{"formula": "bare InAs(110)", "case": "reaction GeH4(g) → GeH3* + H* (dissociative adsorption; GeH3 goes to the In atom and H to the As atom) at two bonded surface atoms (bare In and bare As), A = 1.57 nm² per surface cell", "xc": "transition-state theory on r²SCAN+rVV10", "remark": "this method missed its lab check on barriers", "log10 of the rate of crossing the barrier in s⁻¹ (from the gas at 1 Torr, per free site, 400 °C)": -3.3, "log10 of the rate of crossing the barrier in s⁻¹ (from the gas at 1 Torr, per free site, 550 °C)": -2.0, "log10 of the rate of crossing the barrier in s⁻¹ (from the gas at 1 Torr, per free site, 700 °C)": -1.0, "log10 of the rate constant of crossing the barrier in s⁻¹ (from the adsorbed state, 400 °C)": 3.6, "log10 of the rate constant of crossing the barrier in s⁻¹ (from the adsorbed state, 550 °C)": 5.2, "log10 of the rate constant of crossing the barrier in s⁻¹ (from the adsorbed state, 700 °C)": 6.4}
{"formula": "amorphous SiO2 with 4.1 OH/nm²", "case": "band of the Si-O stretch of OH bonded to Si (mixed with the motion of the slab's own bonds; one mode per cell) at the reacting site before the step O-H* + SiMe3(OEt) → O-SiMe3* + EtOH, in-plane cell area of 1.5 nm²", "xc": "r²SCAN+rVV10", "remark": "one small patch, and a learned potential made the glass; less sure, as it couples to atoms that were held", "share of the named motion in the band [%]": 76}
{"formula": "ruthenium", "sg": "P63/mmc, no. 194", "case": "ordered Be-for-Ru substitution (1 per 16 Ru sites), charge-neutral Ru15Be cell with P-6m2 symmetry, under [0001] uniaxial tensile stress, remaining stresses zero", "xc": "DFT-r2SCAN", "remark": "run without spin, though a magnetic state lies lower at the highest stress", "strain energy (at 15% tensile strain) [meV/atom]": 294.5, "strain energy (at 17.5% tensile strain) [meV/atom]": 357.2}
{"formula": "fluorinated α-Al2O3(0001) with 10.2 F/nm²", "case": "reaction Al* + F* + SiCl4(g) → AlCl* + SiFCl3(g) at a top Al atom (originally bonded to 3 F and 3 O), rebuilt surface structure, A_cell = 1.37 nm²", "xc": "ωB97M-V//r²SCAN+rVV10", "remark": "not checked against measurements; the surface has many rebuilt forms, and lower ones may exist", "reaction energy of the ligand's uptake [eV]": -0.52}
{"formula": "aluminum nitride", "case": "defect pair of a substitutional zirconium impurity at the aluminum site and a substitutional germanium impurity at the aluminum site, charge +1, spin 1/2, about Cs symmetry, nucleus: Al with 4 N at 1.85 to 1.90 Å, 3.2 Å from the atom with the most spin, mean of 2 alike", "xc": "DFT-HSE06", "remark": "this charge is never the stable one; the sign means little, as η is near 1", "quadrupole coupling eQVzz/h of ²⁷Al [MHz]": 2.75, "field-gradient asymmetry η": 0.99}
{"formula": "monoclinic hafnium oxide", "sg": "P21/c, no. 14", "case": "defect pair of a fluorine interstitial and a substitutional barium impurity at the hafnium site, energetically preferred configuration in each charge state", "xc": "DD-r²SCAN", "remark": "not checked against measurements", "transition level above valence band (-1/-3) [eV]": 2.62, "pressure coefficient of the transition level's height above the valence band (-1/-3) [meV/GPa]": 28, "pressure coefficient of the transition level's depth below the conduction band (-1/-3) [meV/GPa]": -20}
{"formula": "wurtzite GaN", "sg": "P63mc", "case": "Fe on Ga's site next to S on N's site, charge +1, spin 5/2, about C3v symmetry, nucleus: S with 3 Ga at 2.26 Å and 1 Fe at 2.29 Å, part of the defect, 2.29 Å from the atom with the most spin", "xc": "PBEsol on HSE06 geometries", "quadrupole coupling eQVzz/h of ³³S [MHz]": 1.19, "net spin on the atom (in its Voronoi cell) [electrons]": 0.151}
{"formula": "the reaction NiCp(NO)* → Ni(Cp)* + NO* on Al/Ni-terminated NiAl(110) precovered with 10.7 H per nm²", "case": "0.94 nm² cell", "xc": "rev-vdW-DF2", "remark": "the barrier may be too high, as the path starts above the reactants' lowest state; the layer rearranges into a higher form than its reference, and a lower one may exist", "Ni-N distance in the transition state (breaking bond) [Å]": 2.74, "magnitude of the transition state's imaginary frequency (rigid slab) [cm-1]": 107, "net Bader charge on the adsorbate in the transition state [e]": -2.01, "zero-point correction to the forward barrier [eV]": -0.05}
{"formula": "gallium arsenide", "case": "chromium interstitial, 300 K, defect conc. 1E20/cm3, q = +1, 5 unpaired e⁻, relaxation-time approx., excl. free-carrier scattering", "xc": "PBEsol (partly with r²SCAN force constants) + T-matrix and Boltzmann transport", "remark": "the same calculation in r2SCAN missed its lab check on dopants that give free carriers; the defect's scattering is probably a little low; leaves out scattering by the defect's spin or reorientation", "phonon frequency (below which 50% of the heat is carried) [THz]": 1.2, "phonon mean free path (below which 50% of the heat is carried) [nm]": 230}
{"formula": "reconstructed a-Si3N4 surface with NH2 and NH groups, further modified with 6.9 HCl per nm²", "case": "recoil ejection of SiCl2 from the surface, recoil group: whole SiCl2, direction: outward normal, Si-N bonds to surface: 2, depth of group's Si below highest atom: 4.09 Å, cell: 1.16 nm², temperature: 0 K", "xc": "RPBE on r²SCAN geometries", "remark": "not checked against measurements; a learned potential made the glass", "frozen-atom removal energy (to take neutral SiCl2 far away with every atom frozen) [eV]": 6.88}
{"formula": "added V atom in a-Cu50Ta50", "case": "relaxation started from the biggest holes in the network, averaged over sites", "xc": "RPBE on r²SCAN geometries", "remark": "the same calculation in r2SCAN missed its lab check; a learned potential made the glass; single hops understate the barrier to diffusion", "barrier of the easiest single hop [eV]": 0.99}
{"formula": "reaction MoCp2Cl2* → Mo(cyclo[CCHCHCHCH])CpCl2* + H* on Mo(110) precovered with 9.1 NH per nm²", "case": "in-plane cell area 1.75 nm²", "xc": "r²SCAN+rVV10//rev-vdW-DF2", "remark": "the same calculation in rev-vdW-DF2 missed its lab check on clean surfaces' barriers; the layer rearranges into a higher form than its reference, and a lower one may exist; an adsorbed state may be short-lived; the layer has a lower arrangement that the search missed; the barrier may be too low, as DFT didn't follow the whole path", "activation barrier from the adsorbed reactant [eV]": 0.29}
{"formula": "clean copper (110) surface", "case": "ordered monolayer of the thiol C4H10S (R-SH → RS* + ½ H2, R = butyl), 1-molecule cell, 3.72 molecules/nm²", "xc": "r²SCAN+rVV10 on rev-vdW-DF2 geometries", "remark": "not checked against measurements", "work function of the uncoated surface [eV]": 4.55}
{"formula": "reaction H2* → 2 H* on Si-terminated PtSi(011) (axes b < a < c) precovered with 15.8 Si per nm²", "case": "in-plane cell area 1.58 nm²", "xc": "rev-vdW-DF2", "remark": "this method missed its lab check on clean surfaces' barriers; the search may have missed a lower arrangement of the layer", "activation barrier from the adsorbed reactant [eV]": 0.68, "energy of the transition state relative to the gas-phase reactant [eV]": 0.61}
{"formula": "elementary step CCH2CHCC* + O* → CCHCHCC* + OH* on Ir(100)", "xc": "rev-vdW-DF2", "C-H distance in the transition state (breaking bond) [Å]": 1.24, "H-O distance in the transition state (forming bond) [Å]": 1.44, "magnitude of the transition state's imaginary frequency (rigid slab) [cm-1]": 818, "net Bader charge on the adsorbate in the transition state [e]": -1.19, "zero-point correction to the forward barrier [eV]": -0.12}
{"formula": "an isolated pair of neutral Fe and Zr atoms", "case": "lowest electronic state found, head-on collision, by centre-of-mass energy", "xc": "scalar-relativistic CCSD(T)", "remark": "not checked against measurements", "distance of closest approach (at 100 eV) [Å]": 0.989, "distance of closest approach (at 300 eV) [Å]": 0.794, "distance of closest approach (at 1000 eV) [Å]": 0.591, "distance of closest approach (at 3000 eV) [Å]": 0.4102}
{"formula": "non-crystalline In-Zn oxide of metal composition In:Zn = 1:2", "case": "O atom (bonded to 2 In and 2 Zn at 1.96 to 2.18 Å), pristine, quenched model 6", "xc": "HSE06 on r²SCAN geometries", "remark": "such values missed their lab check; a learned potential made the glass", "quadrupole coupling C_Q of ¹⁷O [MHz]": -1.50}
{"formula": "reaction Al(MeCp)* → Al* + (MeCp)* on Al-terminated D023-ZrAl3(110)", "xc": "harmonic transition-state theory on RPBE//rev-vdW-DF2", "remark": "DFT didn't follow the whole path", "log10 of the forward rate constant in s⁻¹ (200 °C)": 4.7, "log10 of the forward rate constant in s⁻¹ (300 °C)": 6.1, "log10 of the forward rate constant in s⁻¹ (400 °C)": 7.0, "log10 of the backward rate constant in s⁻¹ (300 °C, per site at unit coverages)": 6.3, "log10 of the reaction probability per collision from the gas (300 °C)": -1.4}
{"formula": "CH2CHCH2 on Al/Ir-terminated IrAl(110) with 5.9 preadsorbed Al(CH3) per nm²", "case": "in-plane cell area 1.02 nm²", "xc": "r²SCAN+rVV10//rev-vdW-DF2", "remark": "the same calculation in rev-vdW-DF2 missed its lab check on clean surfaces; it binds differently on the clean surface", "change in adsorption energy from the clean surface (positive if weaker) [eV]": 2.33}
{"formula": "heavily doped InSb (F-43m) with 6.25% substitution of In by Zn ([Zn] = 9.0×10²⁰ cm⁻³)", "case": "ordered doping with neutral centers, lattice parameters constrained to undoped r2SCAN+rVV10 values, excluding spin-orbit coupling", "xc": "LAK on r²SCAN geometries", "remark": "the same calculation in HSE06 missed its lab check", "computed change in the band gap (undoped host with as many holes in jellium) [eV]": -0.004, "rise of the absorption edge (undoped host with as many holes in jellium) [eV]": 0.595, "optical effective mass (undoped host with as many holes in jellium) [m_e]": 0.408, "unscreened plasma energy (undoped host with as many holes in jellium) [eV]": 1.75}
{"formula": "amorphous In-Ga-Zn oxide (In:Ga:Zn = 4:1:1)", "case": "O atom (bonded to 3 In and 1 Zn; 3.00 Å from the defect) at an O vacancy (charge 0; the missing O was bonded to 3 In; nearest metals In at 1.7 Å, In at 2.1 Å, In at 2.5 Å, In at 3.1 Å and In at 3.1 Å)", "xc": "LAK on r²SCAN geometries", "remark": "such values missed their lab check; a learned potential made the glass; it may ionize in a larger cell; the sign means little, as η is near 1", "quadrupole coupling C_Q of ¹⁷O [MHz]": 2.26}
{"formula": "amorphous InGaZnO_x (In/Ga/Zn molar ratio 1/1/4)", "case": "Ga atom (with a share of the trapped electrons; neighbours O at 1.89, 1.92 and 1.92 Å; nearest metal Zn at 2.57 Å; 1.57 Å from the defect) at an O vacancy (charge 0; the missing O was bonded to 1 In, 1 Ga and 2 Zn; nearest metals Ga at 1.6 Å, Zn at 1.7 Å, In at 2.1 Å, Zn at 2.6 Å and Ga at 3.3 Å)", "xc": "HSE06 on r²SCAN geometries", "remark": "such values missed their lab check; a learned potential made the glass", "quadrupole coupling C_Q of ⁷¹Ga [MHz]": -12.9, "field-gradient asymmetry η": 0.25}
{"formula": "bare W(110)", "case": "C atom (bonded to 3 H and C) of intact adsorbed BuNH2, coverage 0.88 per nm²", "xc": "RPBE ΔSCF on r²SCAN+rVV10 geometries", "remark": "its lab check passed, but had no case like this; the hole is probably overscreened in this small cell", "core-level C 1s binding energy (from the Fermi level, calibrated to one measured line) [eV]": 284.89}
{"formula": "elementary step AlH(CH3)2* ⟶ AlH(CH3)* + CH3* on RuAl(100) (Al termination) precovered with 11.2 CO/nm²", "case": "in-plane cell area 1.07 nm²", "xc": "harmonic transition-state theory on rev-vdW-DF2", "remark": "this method missed its lab check on clean surfaces' barriers; the layer rearranges into a higher form than its reference, and a lower one may exist; an adsorbed state may be short-lived; the barrier may be too low, as DFT didn't follow the whole path", "log10 of the backward rate constant in s⁻¹ (300 °C, per site at unit coverages)": 4.1}
{"formula": "cyclo[CH(SiI3)CHCHCHCH]* + * → cyclo[CH(SiI2)CHCHCHCH]* + I* on CoSi2(110) (Co/Si-terminated)", "xc": "harmonic transition-state theory on r²SCAN+rVV10//rev-vdW-DF2", "remark": "the same calculation in rev-vdW-DF2 missed its lab check on barriers; DFT didn't follow the whole path", "log10 of the forward rate constant in s⁻¹ (200 °C)": 7.9, "log10 of the forward rate constant in s⁻¹ (300 °C)": 8.8, "log10 of the forward rate constant in s⁻¹ (400 °C)": 9.5, "log10 of the backward rate constant in s⁻¹ (300 °C, per site at unit coverages)": -6.0, "log10 of the reaction probability per collision from the gas (300 °C)": 0.0}
{"formula": "B- and P-doped silica glass with B:P:Si = 3:2:14 (simulated as Si28B6P4O75)", "case": "reaction P-O + H2S → P-SH + H-O of one molecule with one P-O bond, single P–O bond (1.57 Å) chosen for low TS and product energies, attacked P with 4 O neighbours, leaving O with 1 P and 1 Si neighbours at an angle of 151° to the bond", "xc": "r²SCAN on r²SCAN+rVV10 geometries", "remark": "the same calculation in r2SCAN+rVV10 missed its lab check on reaction energies; the glass is a bond-switching model", "reaction energy (from the free gas and the empty glass, negative if favourable) [eV]": 0.24}
{"formula": "molybdenum monocarbide", "sg": "P-6m2, no. 187", "case": "vacancy-mediated migration of calcium, on the Mo sublattice, in a pair with one Mo vacancy", "xc": "DFT-r2SCAN", "remark": "not checked against measurements; activation energies built on it missed their lab check", "migration barrier (within the (001) plane) [eV]": 3.81, "upper bound on the migration barrier (in all three dimensions) [eV]": 3.99, "top of the highest hop in which the guest moves (above the lowest guest-vacancy pair) [eV]": 1.11}
{"formula": "reaction Ti(CH3)2Cp2* → Ti(CH2)(CH3)Cp2* + H* on Si-terminated C54-TiSi2(111) precovered with 5.5 I per nm²", "case": "in-plane cell area 1.82 nm²", "xc": "harmonic transition-state theory on optB88-vdW//rev-vdW-DF2", "remark": "the same calculation in rev-vdW-DF2 missed its lab check on clean surfaces' barriers; the surface itself rearranges; the layer rearranges into a higher form than its reference, and a lower one may exist; may be too fast, as any rise to the separated fragments isn't counted", "log10 of the forward rate constant in s⁻¹ (200 °C)": -3.0, "log10 of the forward rate constant in s⁻¹ (300 °C)": -0.4, "log10 of the forward rate constant in s⁻¹ (400 °C)": 1.4}
{"formula": "diffusion of the interstitial H along the (111) twin boundary in MnP-type NiSi", "xc": "RPBE", "remark": "not checked against measurements", "segregation energy from the same defect in bulk NiSi (negative if bound) [eV]": -0.71}
{"formula": "AlH2Cl on Al/Cu-terminated θ-CuAl2(101)", "xc": "rev-vdW-DF2", "remark": "this method missed its lab check on binding energies", "harmonic free energy of adsorption at 10 Pa (200 °C) [eV]": -0.24, "harmonic free energy of adsorption at 10 Pa (300 °C) [eV]": 0.01, "harmonic free energy of adsorption at 10 Pa (400 °C) [eV]": 0.26}
{"formula": "amorphous InGaZnO_x (In/Ga/Zn molar ratio 10/1/1)", "case": "O atom (of a hydroxyl; neighbours In at 2.01 Å (which has 5 O), In at 2.16 Å (6 O), In at 2.49 Å (5 O); H at 1.043 Å; 1.04 Å from the defect) at interstitial H (charge +1; as a hydroxyl; nearest metals In at 2.5 Å, In at 2.6 Å, In at 2.6 Å, In at 2.7 Å and In at 3.2 Å)", "xc": "HSE06 ΔSCF on r²SCAN geometries", "remark": "a learned potential made the glass; without the cell's charged background, about 0.2 eV higher per unit of positive charge", "core-level O 1s binding-energy shift (relative to its element's mean in the defect-free film) [eV]": 1.30}
{"formula": "Sb-doped InP (F-43m, 6.25% of P sites substituted, 1.2×10²¹ cm⁻³)", "case": "ordered doping with neutral centers, lattice parameters constrained to undoped r2SCAN+rVV10 values, excluding spin-orbit coupling", "xc": "LAK on r²SCAN geometries", "remark": "not checked against measurements", "dopant scattering potential for electrons (rms matrix element times cell volume, between states 1.07 Å⁻¹ apart and 0.81 eV from the band edge) [eV Å³]": 45}